According to r2SCAN with semicore states, a Ga atom (bonded to 4 O at 1.79 to 1.87 Å) in amorphous form of Ga₂O₃ (quenched, defect-free, sample ID 7) (remark: such values missed their lab check; a learned potential made the glass) has a gallium-71 quadrupolar coupling C_Q of -20.9 MHz.